{"compound": "non-crystalline SiBCN with 8 atom % H (represented by Si28B24N54C8H10)", "system": "one N2 molecule, most stable location in one simulation box, center-to-nearest-atom distance in undisturbed glass: 3.09 Å, shortest contact: N···H 2.66 Å", "method": "PBE0-D3(BJ) on r2SCAN+rVV10 geometries", "remark": "not checked against measurements; the glass is a bond-switching model; bonds of the glass change; for the intact gas, which may also react with the glass; counted from a lower form of the glass", "solution energy (from the free gas, negative if bound) [eV]": -0.31}
{"compound": "trisilylamine adsorbed on bare anatase TiO2(101)", "system": "coverage 0.86 per nm², reacted: split into Si3NH8 (on O) and H (on O), 1 Si-H bond opened", "method": "r2SCAN+rVV10", "remark": "not checked against measurements; electrons probably enter the slab's conduction band, so it's sensitive to the cell and method; other products may be lower", "reactive adsorption energy from the gas (negative if exothermic) [eV]": -1.42}
{"compound": "OH-terminated amorphous Ta2O5 (4.7 OH nm⁻²)", "system": "reaction O-H* + Ru(EtCp)2 → O-Ru(EtCp)* + EtCpH (Ru(EtCp)2 = bis(ethylcyclopentadienyl)ruthenium) at a full inhibitor layer of trimethoxy(propyl)silane (bound by Si(nPr)(OMe)3 + H* → SiC5H13O2* + CH4O; 1.6 per nm²), cell footprint 1.27 nm²", "method": "optB88-vdW//r2SCAN+rVV10", "remark": "not checked against measurements; one patch of a glass that a learned potential made; the separated products may be too high; the slab has a lower form", "reaction energy (from the separated reactants to the separated products) [eV]": 1.33}
{"compound": "NbC", "space_group": "Fm-3m", "system": "Cu on C's site", "method": "optB86b-vdW on r2SCAN geometries", "remark": "not checked against measurements", "solution energy (against bulk Cu and diamond) [eV]": 2.46}
{"compound": "the intermediate in the aqueous cleavage of the B-O bond of B(OH)2-OPO(OH)2 (a cluster model of borophosphosilicate glass) by F⁻", "system": "3 further explicit waters, etchant at 1 mol/L, associative path; at this point: adduct", "method": "ωB97M-V/SMD//B3LYP-D4", "B-O Wiberg bond order (bond to the leaving group)": 0.68, "intrinsic atomic orbital charge on the central B [e]": 0.95, "intrinsic atomic orbital charge on the leaving O [e]": -0.88, "B-F Wiberg bond order (new bond)": 0.70}
{"compound": "ZnO (hexagonal, P63mc) with 2.78% Nb occupancy on the Zn site (1.2×10²¹ cm⁻³)", "system": "periodic array of neutral dopants, at the undoped r2SCAN lattice, site symmetry m", "method": "r²SCAN", "remark": "the same calculation in HSE06 missed its lab check; another form is close in energy, and other methods may prefer it; dopant states pin the Fermi level, so the carrier count is an estimate", "change from spin-orbit coupling in the optical effective mass (undoped host with as many electrons in rigid bands) [%]": 0.0}
{"compound": "polar orthorhombic (Pca21) Hf0.5Zr0.5O2 with Al on 12.5% of the cation sites and Ta on 12.5% of the cation sites", "system": "zero external stress, one Hf12Zr12Al4Ta4O64 SQS supercell, one domain, index 1 for the long axis and 3 for the polar axis, pointing along P relative to fluorite", "method": "LDA", "remark": "not checked against measurements; functionals disagree widely", "piezoelectric constant d33,f of a clamped film (along c) [pm/V]": -3.88}
{"compound": "dissociative (e,2e) reaction of gas-phase ZrCl2I leading to neutral ZrCl2 and the I⁺ ion", "method": "B2GP-PLYP-D3(BJ)//ωB97X-D3(BJ)", "remark": "not checked against measurements; includes a large, rough spin-orbit shift", "thermochemical threshold energy at 0 K [eV]": 14.17}
{"compound": "an SnS-type monolayer of GeSe", "system": "at +2% strain along the armchair axis with the other axis held, uniform polarization reversal at fixed lattice", "method": "GGA-PBEsol", "remark": "not checked against measurements", "switching barrier [meV per 4-atom cell]": 49.41}
{"compound": "scandium-doped wurtzite AlN (25% of cation sites)", "system": "ε = 0% (biaxial), (0001) film, Al36Sc12N48 SQS supercell, collective wurtzite-to-wurtzite inversion via the layered-hexagonal geometry", "method": "r²SCAN", "remark": "the same calculation in r2SCAN+rVV10 missed its lab check; real films switch at far lower fields", "intrinsic coercive field from the path's steepest slope (forward) [MV/cm]": 27.8, "intrinsic coercive field from the path's steepest slope (backward) [MV/cm]": 27.3}
{"compound": "AlN in the zinc blende structure with zinc occupying 6.25% of the cation sites and compensating vacancies at 2.08% of the nitrogen sites", "system": "zero external stress, random alloy modelled by one Al45Zn3N47 SQS", "method": "r2SCAN+rVV10", "mean Bader charge of Al [e]": 2.49, "mean Bader charge of Zn [e]": 1.00, "mean Bader charge of N [e]": -2.45}
{"compound": "aqueous SiH(SiH3)2-H + H2F3⁻ reaction (Si-H cleavage, Si cluster model)", "system": "3 added explicit waters, c(etchant) = 1 mol/L, along the associative path", "method": "ωB97M-V/SMD//B3LYP-D4", "remark": "this method missed its lab check", "Gibbs energy barrier at 25 °C (largest rise from the reactants or any minimum reached first) [kJ/mol]": 80.4, "log10 of the Eyring rate per bond in s⁻¹ (25 °C, 1 mol/L of etchant)": -1.3, "log10 of the second-order Eyring rate constant per bond in L mol⁻¹ s⁻¹ (25 °C, dilute limit)": -1.3}
{"compound": "COOH* → CO* + OH* on Si-terminated Mo5Si3(110)", "method": "RPBE//rev-vdW-DF2", "activation barrier from the adsorbed reactant [eV]": 0.44}
{"compound": "In-Ga-Zn oxide (amorphous, 3:1:2 metal atomic ratio)", "system": "O atom (neighbours Zn at 1.89 Å (which has 4 O), Zn at 1.92 Å (4 O), In at 2.04 Å (5 O)), defect-free, melt-quenched sample 1, broadened by 1 eV, energy scale aligned to the experimental peak of ZnO", "method": "r2SCAN with a full core hole", "remark": "such values missed their lab check; a learned potential made the glass", "onset of the O K-edge absorption (where the cross-section reaches 0.25 Mb) [eV]": 531.32, "centroid of the O K-edge absorption (over 528 to 548 eV) [eV]": 538.81, "peak energy of the O K-edge absorption (1st of 4 peaks) [eV]": 534.7, "peak energy of the O K-edge absorption (2nd of 4 peaks) [eV]": 537.3, "peak energy of the O K-edge absorption (3rd of 4 peaks) [eV]": 544.3, "peak energy of the O K-edge absorption (4th of 4 peaks) [eV]": 545.9}
{"compound": "fluorite-type PtAl2", "space_group": "Fm-3m", "system": "crystal structure from r2SCAN", "method": "r2SCAN + SOC + Boltzmann transport with a constant relaxation time", "remark": "the same calculation in r2SCAN missed its lab check on Hall coefficients for a constant mean free path", "ordinary weak-field Hall coefficient at 295 K (negative if electron-like) [×10⁻¹⁰ m³/C]": 0.988}
{"compound": "amorphous In-Ga oxide (In:Ga = 3:1)", "system": "O atom (bonded to 4 In at 2.13 to 2.18 Å), defect-free, quenched sample 1", "method": "r2SCAN with semicore states", "remark": "such values missed their lab check; a learned potential made the glass; the sign means little, as η is near 1", "quadrupole coupling C_Q of ¹⁷O [MHz]": -2.05}